First-principles data

CoNi2Cu in R3m, -1.2% uniaxial strain along [11-20]; PBE; density of states within about 0.2 eV of the Fermi level 1.087 states/eV per atom; mean Fermi velocity 2.845 10⁵ m/s; spin polarisation near the Fermi level -66.27 %; largest spin moment on one atom 1.665 μB; energy relative to the unstrained cell 1.286 meV/atom; uniaxial stress, positive in tension -3.125 GPa
rhombohedral RuNi in R-3m, no. 166; WC; density of states within about 0.2 eV of the Fermi level 1.335 states/eV per atom; mean Fermi velocity 3.614 10⁵ m/s
RuNi2Si6 in P-3m1, +3% shear strain between [11-20] and [1-100]; PBE; density of states within about 0.2 eV of the Fermi level 0.263 states/eV per atom; energy relative to the unstrained cell 1.811 meV/atom; shear stress 1.393 GPa
orthorhombic Pd5CuSn2 in Pmm2, no. 25; PBEsol; density of states within about 0.2 eV of the Fermi level 0.404 states/eV per atom